V$_5$Ge [Cmmm], at a pressure of 10 GPa by DFT (r2SCAN) → DOS within ~0.2 eV of E$_F$ 0.787 states/eV per atom
RhZnSn [F$\bar{4}$3m], in the AgZnSn lattice by SCAN+rVV10 → DOS within ~0.2 eV of E$_F$ 0.538 states/eV per atom, mean magnitude of the group velocity on the Fermi surface 7.919 10⁵ m/s